Computed values

Crystal & Symmetry & Method & Site magnetic moment (max.) [μB] & Js [T] & abs((N_↑ − N_↓)/(N_↑ + N_↓)) at EF [%] \\
\hline
CaEu3Ni4 & Pmm2 & r2SCAN & 6.80 & 1.36 & 71 \\